orthorhombic ordered In0.5Al0.5As0.5Sb0.5 in Pmm2, uniaxial [010] strain of -1.2%
functional: MACE-MPA-0 (machine-learned potential)
lowest zone-centre optic mode frequency (negative when imaginary): 37.67 cm^-1

LiHgBiF6 in P3, +0.5% uniaxial strain along [0001]
functional: DFT (r2SCAN)
lattice constant a: 5.777 angstrom
c: 3.810 angstrom
mass density: 8.001 g/cm3
average nearest-neighbor distance: 2.169 angstrom
smallest first-neighbour distance of fluorine: 2.089 angstrom
largest F–ligand distance in the first coordination shell: 2.487 angstrom

monoclinic Ge5C in P21, uniaxial [010] strain of +4.5%
functional: DFT (r2SCAN)
lowest zone-centre optic mode frequency (negative when imaginary): 62.36 cm^-1

Cs2TiTeO6 in Fm-3m
functional: DFT-LDA
harmonic mean of the directional hole effective masses: 1.314 mₑ

trigonal ordered Ga0.5Al1.5NSb in P3m1
functional: DFT (PBEsol)
remark: doubtful: it relaxed to a cell whose proportions differ from the given one's by over 8%
E_form: -0.28 eV per atom

monoclinic sodium zirconium oxide (NaZrO3) in C2/m
functional: hybrid DFT (HSE06)
cell volume per atom: 13.3 Å³ per atom

cubic magnesium ruthenium rhodium silicide (MgRuRhSi) in F-43m
functional: DFT-LDA
N(E) within ~0.2 eV of EF: 0.309 states/eV per atom
Fermi velocity averaged over the Fermi surface: 7.443 10⁵ m/s

MAX-phase Ti2GaN
functional: MS2
remark: doubtful: it includes the strain energy of another functional's geometry
E_form: -1.28 eV per atom

Y4AsP2Se in P2/m, +1.5% biaxial strain in the (001) plane
functional: PET-OMat-S (machine-learned potential)
cell volume per atom: 24.0 Å³ per atom

orthorhombic calcium manganese oxide (Ca2MnO3) in Immm
functional: DFT (r2SCAN)
lowest zone-centre optic mode frequency (negative when imaginary): 176.7 cm^-1

tetragonal beryllium zinc sulfide (BeZn3S4) in P-4m2
functional: WC
E_form: -0.88 eV per atom

NaBaSb in F-43m
functional: SCAN0
calculated bandgap energy: 2.63 eV

orthorhombic aluminum oxide (Al2O3) in Pnma
functional: WC
remark: doubtful: the cells may differ in a second way, such as a distortion that only some of them made, so their differences needn't come from the stated change
calculated bandgap energy: 3.31 eV
measured: Al2O3 (α, R-3c): band gap 8.8 eV (direct)

rhombohedral ordered Cd0.25Zn0.75S0.75Se0.25 in R3m, +1.5% [0001]/[11-20] shear strain
functional: hybrid DFT (HSE06)
calculated minimum vertical band gap: 2.319 eV
strain-induced change in total energy: 0.362 meV atom⁻¹
stress in shear: 0.350 GPa

orthorhombic tantalum tungsten carbide (TaW2C2) in Immm
functional: OFR2
E_form: -0.21 eV per atom

KIrS2 in P-3m1
functional: TM
me*: 0.44 mₑ

Ir2CuZn in P4mm
functional: optB88-vdW
calculated bandgap energy: 0.00 eV

monoclinic Sr2CdB2O6 in C2/m
functional: SevenNet-0 (machine-learned potential)
cell volume per atom: 12.8 Å³ per atom

orthorhombic rubidium copper hafnium sulfide (Rb2Cu2HfS4) in C222, uniaxial [001] strain of -1.5%
functional: DFT (r2SCAN)
strain-induced change in total energy: 1.220 meV atom⁻¹
uniaxial stress (tension positive): -1.081 GPa

Ta3ZrC4 in Pmmm
functional: PET-MAD-S 1.6 (machine-learned potential)
B0: 245 GPa

CaCuSn in P4/nmm
functional: r²SCAN-L
E_form: -0.44 eV per atom

tetragonal intermetallic WRu2Pt in P4/mmm
functional: DFT (r2SCAN)
E_form: -0.18 eV per atom

tetragonal V2CO in I41/amd
functional: PBEsol+DMFT
max. long-lived d moment (PM state): 0.463 μB
maximum instantaneous local moment of a d shell: 1.814 μB
quasiparticle mass enhancement 1/Z: 1.660

orthorhombic ordered W0.8Mo0.2C in Amm2
functional: r²SCAN+SOC
E_form: -0.21 eV per atom

monoclinic ordered Mg0.6Zn0.4O in C2/m
functional: HSE06+BSE
electron–hole binding energy of the lowest direct excitonic state: 0.476 eV
n at 589 nm including e–h interaction: 1.896

GeSn6C in P3m1
functional: PET-MAD-S 1.6 (machine-learned potential)
cell volume per atom: 28.8 Å³ per atom

Ba3MgO4 in Pm-3m
functional: LDA (VWN)
remark: doubtful: it includes the strain energy of another functional's geometry
mixing energy relative to MgO and BaO in the Fm-3m structure: 371.5 meV atom⁻¹

modderite (CoAs)
functional: hybrid DFT (HSE06)
E_form: -0.10 eV per atom
measured: formation enthalpy -40.6 kJ/mol (298.15 K)

triclinic WOCl4 in P-1
functional: DD-r²SCANH
calculated bandgap energy: 4.19 eV

monoclinic Cu2HgGeTe2SSe in Cm
functional: PET-MAD-S 1.6 (machine-learned potential)
cell volume per atom: 25.1 Å³ per atom

rhombohedral calcium mercury iodide (CaHgI2) in R-3m
functional: TASK
me*: 1.03 mₑ

rhombohedral ordered Mg0.5Hg0.5O in R-3m, P = 12 GPa
functional: hybrid DFT (HSE06)
cell volume per atom: 12.2 Å³ per atom